crystal, case, method, remark, result
amorphous Zr2Al2O7, "reaction Al-O + H2O → Al-OH + H-O of one molecule with one Al-O bond, at one 1.82 Å bond picked as typical, with the attacked Al bonded to 5 O, and the leaving O to 1 Al and 2 Zr at angles of 108° and 136° to the bond", r2SCAN on r2SCAN+rVV10 geometries, not checked against measurements; a learned potential made the glass; other bonds change too; the search is unsure in glasses with a metal, energy of the pre-reaction complex relative to the gas-phase molecule and the bare glass 1.34 eV
amorphous InGaZnO4 with an areal OH density of 6.9 groups/nm², "reaction O-H* + O-AlMeCl* → (O)2AlCl* + CH4 (later ligand exchange; following O-H* + AlMe2Cl → O-AlMeCl* + CH4; the grafted Al is bonded to one O and one OH of the surface), surface supercell of 1.16 nm²", HSE06-D3(BJ)//r2SCAN+rVV10, not checked against measurements; one patch of a glass that a learned potential made, "E_rxn to fully separated products 0.62 eV; reaction energy to the separated products at the best site found 0.06 eV; reaction energy, final state = products on the surface before desorption 0.41 eV; E_des of the gaseous product 0.21 eV"
clean w-ZnO(10-10), "etch step HBr(g) → Br (on 1 Zn) + H (on 1 O) (HBr splitting its H-Br bond, starting over Zn and O), in-plane cell area of 1.34 nm²", r2SCAN+rVV10, -, zero-point energy correction to the reaction energy relative to the separated reactants 0.16 eV
gas-phase dissociative ionization e⁻ + Se(vinyl) → Se + C2H3⁺ + 2 e⁻, -, r2SCAN-D4//ωB97X-D3(BJ), not checked against measurements, thermochemical threshold at 0 K 11.96 eV
single interstitial Al atom in a-TiSi2O6, "defect charge +3, EF at mid-gap, mean over cells (lowest-energy site in each)", HSE06 on r2SCAN geometries, not checked against measurements; a learned potential made the glass, solution energy (atomic Al reference) -6.59 eV
polar orthorhombic (Pca21) Hf0.5Zr0.5O2 with Sc on 6.25% of the cation sites and compensating vacancies on 1.56% of the O sites, "film constrained in plane to the (001) net of the polar phase, biaxially strained by 0%, own lowest-energy orientation, alloy modeled by one Hf15Zr15Sc2O63 SQS", LDA, not checked against measurements, minimum pseudocubic lattice parameter 4.996 angstrom; middle pseudocubic lattice parameter 5.024 angstrom; longest pseudocubic lattice constant 5.187 angstrom
beta-Si3N4 (0001) with 6.0 OH and 6.0 NH groups per nm², "reaction O-H* + SiMe3(NMe2) → O-SiMe3* + HNMe2 (SiMe3(NMe2) = (dimethylamino)trimethylsilane), supercell area of 1.50 nm²", ωB97M-V//r2SCAN+rVV10 with a CCSD(T) cluster correction, not checked against measurements; the slab has a lower form, "ΔE, separated reactants → adsorbed products -1.60 eV; ΔE, separated reactants → separated products -1.05 eV; product desorption energy 0.54 eV"
In-substituted wurtzite AlN (16.7% cation-site substitution), "(0001) film, equibiaxial strain -2%, one SQS realization (Al40In8N48), single polarization domain", r2SCAN+rVV10, not checked against measurements, piezoelectric coefficient e33 1.05 C/m2; piezoelectric coefficient e31 -0.72 C/m2; piezoelectric coefficient e15 -0.49 C/m2; effective e31 of a clamped film -1.00 C/m2